Computed values

The C(O)–La(Hf) pair in baddeleyite-type HfO₂ (charge +3, on the O site with 3 Hf at 2.04 to 2.14 Å, atom: Hf with 6 O at 2.07 to 2.22 Å and 1 C at 2.38 Å, 2.2 Å from the defect) was studied in r²SCAN, where its Bader charge of Hf (ground state) equals 2.59 e and its change in the Bader charge of Hf (from the perfect crystal) equals -0.06 e.